At the rev-vdW-DF2 level, Ni2TiSn (Fm-3m) shows a lattice parameter along the a axis of 6.083 Å. Experimentally, it has a = 6.089 Å (AlCu2Mn type, powder). At the PBE+D3 level, tetragonal F2Zn (remark: of the electrons alone, at long wavelengths) shows a refraction index of 1.60 and a double refraction of 0.0351. In the lab, it shows a refractive index of 1.497 (rutile, single crystal).